At the r2SCAN+rVV10 level, a surface Si atom (bonded to 4 N, and to N of the adsorbate; 1.7 Å below the adsorbate-free surface's top heavy atom) beside intact adsorbed HNMe2 on amorphous Si3N4 with NH2 and NH surface densities of 4.3 and 4.3 nm⁻², respectively (coverage 0.86 × 10¹⁴ cm⁻²) (remark: one small patch, and a learned potential made the glass; the surface is metastable, as it has a lower form) shows a minimum Si–N bond length of 1.75 angstrom, a maximum Si–N bond length of 1.86 angstrom and a Si–N bond length to the adsorbate of 2.12 angstrom.

According to r2SCAN+rVV10, a Si atom (in C6H18N3Si; bonded to 3 N, and to Ru of the surface) of reacted SiH(NMe2)3 (split into C6H18N3Si (on Ru) and H (on Ru)) on pristine Ru(0001) (coverage 0.99 × 10¹⁴ cm⁻²) (remark: other products may be lower) has a minimum Si–N bond length of 1.73 angstrom, a maximum Si–N bond length of 1.84 angstrom, an adsorbate–surface Si–Ru bond length of 2.36 angstrom and a height above the topmost non-hydrogen atom of the adsorbate-free surface of 2.1 angstrom.